HSE06 run on Sr5AgO6 in C2/m finished: computed band-gap energy = 0.00 eV
r2SCAN+D3(BJ) run on gallium monosulfide (GaS) in R-3m, substitutional Li impurity at the S site, 1 in 14 (remark: doubtful) finished: c-axis lattice parameter = 23.18 Å, average distance from the dopant site to its 3 nearest neighbors = 2.619 Å
HSE06 run on TiPt in P4/mmm, (110) slab, 13.8 Å film (remark: doubtful: it includes the strain energy of another functional's geometry) finished: E_surf = 2.35 J/m2
rMS-RPBEl run on WC-type molybdenum monocarbide, substitutional Li impurity at the Mo site, 1 in 18 finished: DOS within ~0.4 eV of E_F = 0.296 states/eV per atom
r2SCAN+rVV10 run on ordered AlP0.25As0.75 in P-4m2, substitutional Cd impurity at the Al site (next to 4 As), 1 in 16 (remark: doubtful: it includes the strain energy of another functional's geometry) finished: ΔE_sub = 1.77 eV
r2SCAN run on barium silicide (BaSi2) in P6/mmm, substitutional Au impurity at the Si site, 1 in 24 (remark: doubtful: the cells may differ in a second way, such as a distortion that only some of them made, so their differences needn't come from the stated change) finished: DOS within ~0.4 eV of E_F = 0.444 states/eV per atom
HSE06 run on V7Ge in I4/mmm, neutral Ge antisite on the vanadium site (site 2 of 3), 32-atom cell, Ge-rich (remark: doubtful: it includes the strain energy of another functional's geometry) finished: formation enthalpy = -2.13 eV
PBEsol run on MgSc2Co in P4/mmm finished: magnetic moment per atom = 0.13 μB per atom
LDA run on AgCuSnTe3 in P2_1/m finished: DOS within ~0.4 eV of E_F = 0.494 states/eV per atom
optB88-vdW run on Sc4HfAl2 in R-3m, (0001) slab, 21.8 Å film finished: DOS within ~0.2 eV of E_F = 1.232 states/eV per atom
MACE-MPA-0 (machine-learned potential) run on CrCo4Ga3 in P4/mmm finished: G_Hill = 68.26 GPa, modulus of elasticity (Hill average) = 180.7 GPa, elastic stiffness c11 = 210.4 GPa, elastic stiffness c12 = 142.1 GPa, elastic stiffness c13 = 152.9 GPa, elastic stiffness c33 = 217.6 GPa
r2SCAN+rVV10 run on NiBi2F8 in C2/m, nanosheet, 1 layer (remark: not the ground state) finished: magnetic moment per atom = 0.18 μB per atom
HSE06+D3(BJ) run on 2H-tin(IV) sulfide in P-3m1, substitutional Be impurity at the Sn site, 1 in 9 finished: computed highest occupied to lowest unoccupied eigenvalue gap = 0.000 eV, total spin moment m_s of the cell = 2 μ_B, maximum local spin moment = 0.207 μ_B
r2SCAN+SOC run on Ti3Te4 in C2/m, (110) slab, 3.6 Å film (remark: doubtful: it includes the strain energy of another functional's geometry) finished: E_surf = 0.63 J/m2
PBEsol run on WRu5Al4 in P4/mmm, (110) slab, 8.4 Å film finished: WF = 4.86 eV
PBEsol run on RhPd4Zn5 in P4/mmm, (101) slab, 5.9 Å film finished: DOS within ~0.2 eV of E_F = 0.407 states/eV per atom
HSE06 run on strontium tellurate (SrTeO4) in P2/c finished: computed band-gap energy = 3.90 eV
HSE06 run on TiGeO4 in I-4m2, (100) slab, 3.7 Å film finished: computed minimum direct energy gap = 5.608 eV
PBEsol run on Na3LiPtO4 in Cm (remark: doubtful: a missing or small moment may come from starting with too little spin, or none) finished: DOS within ~0.4 eV of E_F = 0.745 states/eV per atom
LDA run on Au2Bi3 in P63/mmc, (0001) surface, 13.3 Å film finished: computed band-gap energy = 0.00 eV
HSE12s run on Co2Ag3Cu in P3m1, (11-20) slab, 5.4 Å film finished: DOS within ~0.2 eV of E_F = 0.247 states/eV per atom, spin polarization ratio near the Fermi energy = -5.82 %, maximum local spin moment = 2.041 μ_B
PBEsol+SOC run on MoFe4 in I4/mmm, (001) surface, 14.5 Å film finished: magnetic moment per atom = 1.88 μB per atom
r2SCAN+SOC run on TiNb2C in P6_3/mmc, (10-10) slab, 13.3 Å film (remark: doubtful: it includes the strain energy of another functional's geometry) finished: E_surf = 2.64 J/m2
optB86b-vdW run on K2HfF6 in P-62m finished: effective mass of electrons = 0.64 m_0